Calculations on the dissociation of adsorbed POF$_{3}$ into adsorbed PF$_{3}$ and O on Ir(111) with rev-vdW-DF2 yield a breaking O-P bond distance at the TS of 2.11 Å, an abs(ν$_{imag}$) at the TS, rigid slab of 162 cm^-1, a q$_{ads}$(TS), net Bader charge of -0.59 e and a change in forward activation energy on including zero-point energy of -0.02 eV.